U$_2$OsGa$_3$ [P6$_3$/mmc, No. 194] by r²SCAN -> ΔE$_f$ -0.39 eV per atom
CrIr [P4/mmm, No. 123] by r²SCAN -> ΔE$_f$ -0.24 eV per atom
Mg22Si25 [P-3], no spin by r²SCAN -> average volume per atom 20.3 Å³/atom
CaScGaH$_2$ [I4mm, No. 107] by r²SCAN -> density ρ 3.48 g/cc, energy relative to competing phases 46 meV per atom, cohesive energy 3.36 eV per atom, D(E$_F$) 0.18 per eV per atom
cobalt tetrafluoride (CoF$_4$) [P2$_1$/c, No. 14] by r²SCAN+U -> bulk modulus K 21 GPa
HgBeO$_2$ [Cccm, No. 66] by r²SCAN+rVV10 -> calculated electronic band gap 2.93 eV
(110)-oriented Sc$_6$Ir$_{16}$Si$_7$ surface [Fm$\bar{3}$m, No. 225] by r²SCAN -> surface energy per unit area 2.03 J m-2
CaB$_3$Te [I4/mmm, No. 139] by r²SCAN+rVV10 -> bulk modulus K 48 GPa
Co$_6$B [P4/nbm, No. 125] by r²SCAN -> ΔE$_f$ -0.05 eV per atom
Na$_2$HfSiO$_5$ [P2$_1$/c, No. 14], ISPIN = 1 by r²SCAN -> average volume per atom 12.4 Å³/atom
TiCr$_2$In [P4$_2$/mmc, No. 131] by r²SCAN -> average volume per atom 17.1 Å³/atom
SrFe$_2$SiO$_5$ [P4/nmm, No. 129] by r²SCAN+U -> density ρ 3.59 g/cc, energy relative to competing phases 241 meV per atom
CaMnO$_2$ [C2/c, No. 15] by r²SCAN+U -> maximum local magnetic moment 4.25 μB, saturation magnetization 0.00 T, E(lowest non-FM order) − E(FM) -22.4 meV per magnetic atom
MgAu$_2$Al [Fm$\bar{3}$m, No. 225] by r²SCAN -> shear modulus G 29 GPa, Young's modulus E 82 GPa
MgNiZrO$_4$ [P4/nmm, No. 129] by r²SCAN+U -> calculated electronic band gap 2.80 eV
trivanadium heptoxide (V$_3$O$_7$) [C2/c, No. 15] by r²SCAN -> calculated electronic band gap 0.22 eV